First-principles data

Formula; Symmetry; Functional; Result
LaRh2SnSb; P4/nmm; r2SCAN meta-GGA; elastic constant C66 31.7 GPa
Ba2Zn3Ga; Cm; r2SCAN meta-GGA; "elastic constant C23 12.0 GPa; elastic constant C33 51.9 GPa"